{"formula": "TaWN", "sg": "P4/nmm", "xc": "DFT-r2SCAN", "bulk modulus B [GPa]": 338}
{"formula": "SnGe14C", "sg": "P3m1, no. 156", "case": "neutral Ge vacancy defect (Vac_Ge) (site 11 of 14), 48-atom cell, μi = μi(pure element)", "xc": "PET-OMAD-S (machine-learned potential)", "defect formation enthalpy ΔHf [eV]": 2.2}
{"formula": "MgHgI2 (magnesium mercury iodide)", "sg": "R-3m, no. 166", "case": "(11-20) surface, 12.3 Å thin film", "xc": "sX-LDA", "calculated electronic band gap [eV]": 1.4}
{"formula": "Fe7CoB4 (iron cobalt boride)", "sg": "Amm2, no. 38", "case": "neutral Co-on-Fe antisite (Co_Fe) (site 5 of 5), 36-atom cell, μi = μi(pure element)", "xc": "DFT-PBEsol", "defect formation enthalpy ΔHf [eV]": 0.1}
{"formula": "Hf5TiNi4Zn2", "sg": "I4/mmm", "xc": "DFT-r2SCAN", "calculated electronic band gap [eV]": 0.0}
{"formula": "Zr2FeIn intermetallic", "sg": "P4/mmm, no. 123", "case": "(110) surface, 6.7 Å thin film", "xc": "DFT-HSE06", "calculated electronic band gap [eV]": 0.0}
{"formula": "stannite CdAg2GeSe4", "sg": "I-42m, no. 121", "case": "(100) surface, 11.7 Å thin film", "xc": "DFT-PBEsol", "electron affinity (EA) [eV]": 5.1}
{"formula": "Sc6NiGa5 intermetallic", "sg": "Cmmm, no. 65", "case": "(010) surface, 13.9 Å thin film", "xc": "DFT-HSE06", "remark": "doubtful: the result may have an error that comes from the set-up or the analysis", "vacuum work function [eV]": 3.9}
{"formula": "Li4NaNBr2", "sg": "R-3m, no. 166", "xc": "DFT-PBEsol", "elastic stiffness c13 [GPa]": 17.30, "elastic stiffness c33 [GPa]": 63.26, "elastic stiffness c44 [GPa]": 23.41, "Voigt-Reuss-Hill Poisson ratio ν_VRH": 0.244, "longitudinal sound speed in the polycrystalline material [km s⁻¹]": 4.641, "transverse acoustic velocity vT in polycrystalline form [km s⁻¹]": 2.700}
{"formula": "MnPt7", "sg": "I4/mmm", "xc": "DFT-PBEsol", "DOS within ~0.4 eV of EF [states/eV per atom]": 1.073, "maximum spin magnetic moment on a single atom [Bohr magnetons]": 3.930}
{"formula": "MoRu3 intermetallic", "sg": "P6_3/mmc, no. 194", "xc": "DFT-HSE06", "atomic volume [Å³ per atom]": 14}
{"formula": "Mg3BN3", "sg": "P4/mmm, no. 123", "case": "C replacing N (C_N) (6-fold site), 1 in every 24 substituted", "xc": "DFT-HSE06", "calculated max. energy gap near EF [eV]": 0.646, "calculated energy separation between the highest filled and lowest empty states [eV]": 0.000, "net spin magnetization integrated over the cell [Bohr magnetons]": 1, "maximum spin magnetic moment on a single atom [Bohr magnetons]": 0.291}